r2SCAN gives tetragonal NbAl3 (niobium trialuminide) [I4/mmm, #139] (D0₂₂ lattice compressed along [001] under uniaxial stress, transverse and shear stresses relaxed) a d(Nb–Al) of the most stretched bond at compressive strain εc = 10% of 2.771 Å, a d(Nb–Al) of the most stretched bond at compressive strain εc = 12% of 2.795 Å, a d(Nb–Al) of the most stretched bond at compressive strain εc = 14% of 2.826 Å and a d(Nb–Al) of the most stretched bond at compressive strain εc = 16% of 2.862 Å.